Q: What does optB88-vdW give for SiGeCO₂ (C222₁)?
A: The m_e* is 0.53 m0.

Task: estimate the PBE+D3(BJ) result for a 2D sheet of WMoSe₂Te₂ (Pmn2₁) (1 layer).
Answer: cleaving energy 0.58 J m⁻²

Q: What does PBEsol give for the (001) surface of Ni₃Sn₂Sb₂ (C2/m) (10.2 Å film)?
A: The electronic density of states near the Fermi level (within about 0.2 eV) is 0.478 states/eV per atom.

Task: estimate the PBE result for an Au atom occupying a Hg lattice site (AuHg) in ordered Mg₀.₅Hg₀.₅S (P-4m2) (1 in 8).
Answer: unit-cell parameter a 4.132 Å, c-axis length 5.775 Å, mean dopant–neighbour distance over the 4 closest atoms 2.506 Å and per-atom volume change ΔV/V_0 -0.870 %

Q: What does PBEsol give for a B atom occupying a C lattice site (BC) (site 2 of 2) in Hf₄C₃N (R-3m) (1 in 12) (remark: doubtful: it includes the strain energy of another functional's geometry)?
A: The substitution energy E_sub is 1.26 eV.

Q: What does vdW-DF-C09 give for PbSi₄C₅ (R3m)?
A: The calculated energy gap between occupied and unoccupied states is 0.000 eV.

Q: What does PBE give for the (100) surface of anatase-type ZrO₂ (4.0 Å film)?
A: The mean nearest-neighbour (NN) spacing is 1.989 Å, the slab thickness between the outermost nuclei is 2.310 Å and the minimum nearest-neighbour distance is 1.937 Å.

Q: What does EAM (force field) give for Al?
A: The bulk modulus B is 75 GPa.
In experiments on it, the bulk modulus is 75 GPa (pure, soft).